- Mo3Co3C (space group Fd-3m): r²SCAN highest phonon frequency ω_max 658 cm⁻¹, width of the largest phonon bandgap 247 cm⁻¹